DFT results

r2SCAN meta-GGA predicts that hexagonal YSF has a magnetic moment of 0.0 μB/atom.
GGA-PBEsol predicts that WRuPd in #166 has a magnetic moment of 0.0 μB/atom.
r2SCAN+rVV10 gives Ag8MnIn7Te12Se3I in P1 a magnetic moment of 0.0 μB/atom.
HSEsol predicts that Cu3PSe3S in #31 has a magnetic moment of 0.0 μB/atom.
HSE06+D3 gives Cd2Zn2Te3Se in #5 a magnetic moment of 0.0 μB/atom.
r2SCAN+rVV10 predicts that Ag2In2TeS3 in #5 has a magnetic moment of 0.0 μB/atom.
r2SCAN meta-GGA predicts that KNiPtGe2 in F222 has a magnetic moment of 0.0 μB/atom.
r2SCAN meta-GGA gives Ti12O23(O2) in #12 a magnetic moment of 0.0 μB/atom.